First-principles data

Calculations on the band of the O-H stretch of weakly hydrogen-bonded OH bonded to Si (the higher in wavenumber of 2 such; 3 modes per cell) at the reacting site before the step O-H* + SiMe3Cl → O-SiMe2Cl* + CH4 on α-cristobalite SiO2(101) surface with 4.9 single silanol groups per nm² (1.6 nm² supercell) with GGA-PBEsol (remark: such values missed their lab check in r2SCAN+rVV10) yield a mean harmonic wavenumber weighted by IR intensity of 3588 1/cm.
With HSE06 + one-dimensional multiphonon theory, we obtain for Ge on Si's site next to a vacancy of C in 4H-SiC (space group P63mc) (on the hexagonal site of Si and the quasi-cubic site of C, net spin 0 μB at charge +2 and 1 μB at charge +1) (remark: the carrier changes its orbital on the way; from an extrapolated curve; other routes probably dominate; such values missed their lab check badly, and real capture can be far faster) an electron capture cross section by direct multiphonon emission at 300 K for the defect in charge state +2 of 1.4e-19 cm², an electron capture cross section by direct multiphonon emission at 150 K for the defect in charge state +2 of 8.4e-20 cm², an electron capture cross section by direct multiphonon emission at 450 K for the defect in charge state +2 of 3.2e-19 cm², a nonradiative electron capture coefficient at 300 K, direct multiphonon emission, for a center initially in charge state +2 of 2.7e-12 cm³/s and a local Arrhenius activation energy of the electron-capture cross-section σn at about 300 K, trap charge +2 before capture of 0.04 eV.
Calculations on a Sc–vacancy defect pair (ScHf–VO) in monoclinic HfO2 (space group #14) (O site with 4 Hf ligands, mean bond length 2.20 Å, net spin moment 1 μB when the charge is 0 and 0 μB when it is -1, metastable geometry at charge 0) with r²SCAN (remark: this method missed its lab check) yield a trap level Et − Ev (0/1-) of 3.25 eV and a trap depth Ec − Et (0/1-) of 1.33 eV.
Calculations on Zr(NMe2)4 adsorbed on Si(100)-(2×1), with one NH2 and one H on each dimer, and every NH2 on the same side of the row (adsorbed as the whole molecule, 0.85 per square nanometre) with r2SCAN+rVV10 yield a net QTAIM charge of the adsorbate of 0.00 e and an E_vac(after adsorption) − E_vac(before adsorption) of 0.23 eV.
With r2SCAN+rVV10, we obtain for tetragonal (P42/nmc) HfO2:La with La at a cation-site fraction of 12.5% and compensating V_O at an O-site fraction of 3.12% (epitaxially strained to the (001) plane of the polar phase at +2% biaxial strain, in its own lowest-energy orientation, single Hf28La4O62 SQS) (remark: the tetragonal cell is distorted, and is tetragonal only on average) an ECN(La) of 7.2, an average bond length lav of La of 2.457 Å, an ECN(Hf) of 6.2, an average bond length lav of Hf of 2.130 Å, an ECN(O) of 3.1 and an average bond length lav of O of 2.147 Å.
With r²SCAN, we obtain for cleavage fracture on a (0001) plane decorated with Cu_Ru substitutional defects in Ru (space group #194) (Cu in the uncleaved crystal, Cu areal density 7.9 nm⁻², i.e. 1 per 2 primitive 2D cells, uncharged cell, interlayer spacing 2.13 Å at the cut) (remark: r2SCAN probably overstates the clean faces' magnetism) a QTAIM atomic charge q(Cu) of 0.07 e, a shortest Cu-Ru interatomic distance of 2.626 Å and an expansion perpendicular to the sheet of -0.10 Å.
Calculations on the ligand transfer F* + B(NMe2)3 → NMe2* + BF(NMe2)2, which hands NMe2 to a top Ga atom (originally bonded to 3 F and 2 O) on fluorinated beta-Ga2O3(010), 11.6 F/nm² (surface unit cell of 1.37 nm²) with RPBE//r2SCAN+rVV10 (remark: not checked against measurements; the surface is metastable, as it has a lower form) yield a binding energy of the reactant on the surface before reaction (negative if bound) of 0.66 eV, a ΔEr from isolated reactants to desorbed products of -0.81 eV, an energy of the adsorbed products relative to the separated reactants, before desorption of -0.10 eV and a desorption energy of the product molecule of -0.71 eV.
Calculations on gaseous V(OiPr)2 (name: diisopropoxovanadium) with G0W0@ωB97X-D3(BJ)//ωB97X-D3(BJ) (remark: not checked against measurements) yield an EB of occupied level 1 (numbered from the HOMO, degenerate levels grouped) of 7.3 eV, an EB of occupied level 2 (numbered from the HOMO, degenerate levels grouped) of 7.9 eV, an EB of occupied level 3 (numbered from the HOMO, degenerate levels grouped) of 10.0 eV, an EB of occupied level 4 (numbered from the HOMO, degenerate levels grouped) of 10.5 eV, an EB of occupied level 5 (numbered from the HOMO, degenerate levels grouped) of 12.8 eV and an EB of occupied level 6 (numbered from the HOMO, degenerate levels grouped) of 12.9 eV.
Calculations on a Mg–vacancy defect pair (MgGa–VGa) in cubic GaP (most favourable atomic arrangement for each defect charge) with r²SCAN (remark: the pair may not be bound; not checked against measurements) yield a lowest eigenvalue of the elastic dipole tensor in charge state -4, with the Fermi level at the VBM (positive for lattice expansion) of -2.8 eV, a middle eigenvalue of the elastic dipole tensor, charge state -4, EF at the valence band maximum (positive for lattice expansion) of -1.8 eV and a maximum eigenvalue of the elastic dipole tensor Pij for q = -4 and EF = E_VBM (positive = expansive) of -1.1 eV.
Calculations on the Hf vacancy (VHf) in Hf1 O4 Zr1 (space group #7) (net spin moment: 1 μB for charge -3, 0 μB for charge -4) with r²SCAN (remark: one charge is never the lowest (negative U); such energies were too low in their lab check) yield a vertical emission energy for radiative electron capture at charge state -3 of 1.92 eV and a vertical photoionisation energy for electron release from charge state -4 of 4.27 eV.
Calculations on TaCl5 adsorption on GaN(0001) covered by OH on 0.75 and H2O on 0.25 of the top Ga atoms (adsorbed as the whole molecule, 0.95 per square nanometre) with r2SCAN+rVV10 (remark: not checked against measurements; the slab has an unscreened polarization field; the surface is metastable, as it has a lower form; a bond of the surface opens) yield an adsorbate binding energy Eb (more negative = stronger binding) of -1.91 eV.
With PBEsol (partly with r2SCAN force constants) + T-matrix and Boltzmann transport, we obtain for substitutional Mg on the Ga site (MgGa) in Ga1 In1 O4 Zn1 (space group #160) (single-mode RTA at T = 300 K, ordered approximant, net defect charge -1 e, 1×10²⁶ defects/m³, e-ph scattering omitted) (remark: the same calculation in r2SCAN missed its lab check on dopants that give free carriers; the defect's scattering is probably a little low; the real, disordered material conducts heat much less well) a phonon MFP at 50% thermal conductivity accumulation of 160 nm.
With HSE06 ΔSCF on r2SCAN geometries, we obtain for a Cl–Mg defect pair (ClO–MgZr) in monoclinic ZrO2 (charge -1, on the O site with 3 Zr at 2.05 to 2.16 Å, atom: Zr with 6 O at 2.05 to 2.26 Å and 1 Cl at 2.54 Å, 2.5 Å from the defect) (remark: such values missed their lab check, which had only other elements) a Zr 3d core-electron binding energy shift (ΔCEBE) relative to the pristine lattice of -0.18 eV.
Calculations on a N–Si defect pair (NO–SiGe) in argutite (GeO2) (charge 0, spin 1/2, about C2v symmetry, nucleus: Ge with 5 O at 1.88 to 1.92 Å and 1 N at 1.93 Å, 1.93 Å from the atom with the most spin, mean of 2 alike) with HSE (remark: the isotropic part lacks core polarization) yield an isotropic hyperfine coupling A_iso of the ⁷³Ge nucleus of 20.4 MHz and a ⁷³Ge dipolar hyperfine constant T (A∥ = a_iso + 2T) of 0.53 MHz.
Calculations on adsorbed Zn atom on Zn-precovered Mo(110), precoverage 14.3 × 10¹⁴ cm⁻² (1.75 nm² surface supercell) with RPBE//rev-vdW-DF2 (remark: the same calculation in rev-vdW-DF2 missed its lab check on clean surfaces) yield an adsorption energy ΔE_ads (exothermic negative) of -0.29 eV.
With rev-vdW-DF2, we obtain for the N in-diffusion saddle point for the mixed Al–Rh termination of RhAl(110) (N areal density 1.3 nm⁻², path endpoints: lowest-energy sites on the surface and up to 2.15 Å below it) a perpendicular height of nitrogen measured from the outermost atoms of the clean surface of -0.31 Å, a distance between N and the closest Al atom of 1.81 Å, a distance between N and the closest Rh atom of 1.98 Å and an AIM atomic charge q_N of -1.49 e.
With optB88-vdW//rev-vdW-DF2, we obtain for SiH2Cl adsorbed on Si-terminated Mo3Si(110) precovered with 14.8 F per nm² (1.35 nm² cell) (remark: the same calculation in rev-vdW-DF2 missed its lab check on clean surfaces; the surface itself rearranges; the layer rearranges into a lower form than its reference; the layer has a lower arrangement that the search missed; may include a further rebuilding of the surface) an energy of formation from SiH4(g), HCl(g) and H2(g) of -0.64 eV and an adsorption energy relative to that on the clean surface (positive = destabilized) of 1.29 eV.
Calculations on a Hf–vacancy defect pair (HfAl–VO) in α-Al2O3 (space group #167) (most favourable atomic arrangement for each defect charge) with DD-r2SCAN (remark: not checked against measurements) yield a lowest eigenvalue of the elastic dipole tensor in charge state +1, with the Fermi level at the VBM (positive for lattice expansion) of 8.4 eV, a middle eigenvalue of the elastic dipole tensor, charge state +1, EF at the valence band maximum (positive for lattice expansion) of 10.5 eV and a maximum eigenvalue of the elastic dipole tensor Pij for q = +1 and EF = E_VBM (positive = expansive) of 14.3 eV.
Calculations on Zr on Y's site next to interstitial O in cubic Y2O3 (space group Ia-3) (charge 0, spin 1/2, on the Y site with 6 O at a mean 2.28 Å, about C1 symmetry, nucleus: Zr with 7 O at 2.12 to 2.25 Å, part of the defect, 2.12 Å from the atom with the most spin) with r2SCAN on HSE06 geometries (remark: this charge is never the stable one; the isotropic part is numerically unsure by about 3 MHz; the isotropic part lacks core polarization; in a test radical the isotropic part was over 25% off the all-electron value) yield an isotropic ⁹¹Zr HFCC of 13.1 MHz.
With rev-vdW-DF2, we obtain for SiHCl3(a) → SiCl3(a) + H(a) on Si-terminated TaSi2(10-12) predosed to a coverage of 6.5 I atoms/nm² (1.53 nm² surface supercell) (remark: this method missed its lab check on clean surfaces' barriers; the surface itself rearranges; an adsorbed state may be short-lived; the barrier may be too high, as the path starts above the reactants' lowest state; the layer rearranges into a higher form than its reference, and a lower one may exist; the search may have missed a lower arrangement of the layer) an ETS − EIS, with the adsorbed reactant as initial state of 2.99 eV.
With RPBE-D3(0) on r2SCAN+rVV10 geometries, we obtain for one CH4 molecule on free-standing monolayer hexagonal BN with a 13-atom nanopore (the three rings meeting at one B) whose 9 rim atoms each bear a single H (remark: r2SCAN+rVV10 missed its lab check on the few such cases measured; partly strain, at r2SCAN+rVV10's lattice constant) a barrier to pass through the sheet from its deepest physisorption well of 0.045 eV.
Calculations on RhH(CO)4* → Rh(CO)4* + H* on Rh(111) precovered with 7.9 CO/nm² (1.01 nm² surface supercell) with optB88-vdW//rev-vdW-DF2 (remark: the same calculation in rev-vdW-DF2 missed its lab check on clean surfaces' barriers; only an estimate, as no saddle converged) yield an ETS relative to the gas-phase reactant of -2.54 eV.
With G0W0@ωB97X-D3(BJ)//ωB97X-D3(BJ), we obtain for gaseous CH2=NH (name: methanimine) an EB of occupied level 1 (numbered from the HOMO, degenerate levels grouped) of 10.9 eV, an EB of occupied level 2 (numbered from the HOMO, degenerate levels grouped) of 12.5 eV, an EB of occupied level 3 (numbered from the HOMO, degenerate levels grouped) of 15.5 eV and an EB of occupied level 4 (numbered from the HOMO, degenerate levels grouped) of 17.5 eV.
With r2SCAN with semicore states, we obtain for an In atom (bonded to 5 O at 2.04 to 2.44 Å) in amorphous In-Ga-Zn oxide (In:Ga:Zn = 1:4:1) (defect-free, quenched sample 6) (remark: such values missed their lab check, which had only other elements; a learned potential made the glass) a ¹¹⁵In nuclear quadrupole coupling constant (C_Q) of -302 MHz.
With transition-state theory with Eckart tunneling on PBE0-D3(BJ)//ωB97X-D3(BJ), we obtain for the gas-phase protolysis ReCl5 + HN(CH3)2 → Re(N(CH3)2)Cl4 + HCl (remark: the same calculation in ωB97M-V missed its lab check on rates; strong spin-orbit coupling is left out) a log₁₀[k∞(100 °C)/(cm³ molec⁻¹ s⁻¹)] of -15.6, a log₁₀[k∞(200 °C)/(cm³ molec⁻¹ s⁻¹)] of -15.4, a log₁₀[k∞(300 °C)/(cm³ molec⁻¹ s⁻¹)] of -15.2 and a log₁₀[k∞(400 °C)/(cm³ molec⁻¹ s⁻¹)] of -15.0.
With HSE, we obtain for an O atom (bonded to 1 P at 1.64 Å and 1 Ge at 1.75 Å with an angle of 120°; bonded to the added P; 5.2 Å into the amorphous GeO2 from the interface) at a Ge dangling bond (backed by three O) with P in place of the Ge (charge 0; 5.1 Å into the amorphous GeO2 from the interface) in a stack of crystalline Ge(001) with a nitrided GeO2 overlayer (remark: one small model of the interface) an IAO-derived net atomic charge q(O) in the ground state of -0.85 e.
With r²SCAN, we obtain for one impact of a neutral 25 eV Ar atom on bare W(110) plus 14.2 F/nm² (θi = 0°, aimed at a spot 0.1 Å from the highest-lying W atom, trajectory line 1.27 Å from F lying 1.6 Å above the top and 1.48 Å from F lying 1.6 Å above the top, T = 0 K, evaluated at the force maximum on the projectile) (remark: not checked against measurements; one trajectory, not a mean) a PE vs. resting slab + distant projectile of 14.26 eV.
With binary-encounter-Bethe (BEB) theory on Hartree-Fock orbitals with an ωB97M-V threshold, we obtain for gaseous Sb(SMe)3 (name: tris(methanethiolato)antimony) (remark: not checked against measurements) an electron kinetic energy at the ionisation cross-section peak (E_peak) of 64 eV.
Calculations on Hf0.5Zr0.5O2 (polar orthorhombic Pca2₁) doped with Sr on 3.12% of the cation sublattice and charge-balanced by vacancies on 1.56% of O sites (epitaxially strained to the (001) plane of the polar phase at -1% biaxial strain, in its own lowest-energy orientation, single Zr16Hf15SrO63 SQS) with DFT-LDA (remark: not checked against measurements) yield a computed bandgap energy (counting any defect levels) of 3.61 eV.
With HSE06 on r2SCAN geometries, we obtain for an O atom (bonded to 3 In and 1 Zn; 3.09 Å from the defect) at an O vacancy (charge +2; the missing O was bonded to 3 In; nearest metals In at 1.9 Å, In at 2.0 Å, In at 2.2 Å, In at 3.7 Å and In at 3.9 Å) in amorphous InZnO_x (In/Zn = 5/1) (remark: such values missed their lab check; a learned potential made the glass) an electric quadrupole coupling constant C_Q of the O-17 nucleus of -1.68 MHz.
With HSE06 (relaxed in HSE06), we obtain for a substitutional fluorine impurity (F_O) in an amorphous oxide of In and Ga in the atomic ratio 3:1 (O site with Ga–O = 1.85 Å and In–O = 2.17, 2.31, 2.32 Å before defect formation, EF = E_CBM, chemical potentials from ½F2 and ½O2) (remark: a learned potential made the glass; not checked against measurements; one site in one model) an E_f (q = +1) of -0.76 eV.
With LAK on r2SCAN geometries, we obtain for an O atom (bonded to 2 In and 1 Ga; to 3 In and 1 Ga without the defect; 3.05 Å from the defect) at an O vacancy holding one H (charge +1; as H on metal; the missing O was bonded to 1 In and 2 Ga; nearest metals Ga at 1.9 Å, Ga at 2.2 Å, In at 2.8 Å, In at 3.4 Å and In at 3.5 Å) in amorphous 3:1:1 indium-gallium-zinc oxide (remark: such values missed their lab check; a learned potential made the glass) an electric quadrupole coupling constant C_Q of the O-17 nucleus of 3.45 MHz.